Calculated properties

Q: What does PBEsol give for Sr2MgNbO6 (C2/m)?
A: The density of states N(E) averaged over approximately EF ± 0.2 eV is 0.717 states/eV per atom.

Task: estimate the mBEEF result for Ni3Ge4 (R-3m, rhombohedral).
Answer: density of states N(E) averaged over approximately EF ± 0.2 eV 0.338 states/eV per atom

Task: estimate the r2SCAN result for MoNi2Ga (P4/mmm, tetragonal).
Answer: density of states N(E) averaged over approximately EF ± 0.2 eV 0.777 states/eV per atom, average Fermi velocity 3.918 10⁵ m/s, VRH shear modulus G 89.74 GPa, modulus of elasticity (Hill average) 236.3 GPa, single-crystal elastic constant C11 335.0 GPa and single-crystal elastic constant C12 138.4 GPa

Task: estimate the PBEsol result for Sc3ZrNi2 (P4/mmm, tetragonal).
Answer: density of states N(E) averaged over approximately EF ± 0.2 eV 1.051 states/eV per atom, VRH shear modulus G 35.74 GPa, modulus of elasticity (Hill average) 95.42 GPa, single-crystal elastic constant C11 152.7 GPa, single-crystal elastic constant C12 63.48 GPa and single-crystal elastic constant C13 83.72 GPa